Crystal	System	Theory	Electron-phonon interaction constant lambda	Electronic mean free path at room temperature [nm]
trigonal BaSi2	biaxial ε∥ = -1.5%, (11-20) plane	DFT (PBEsol)	0.443	7.477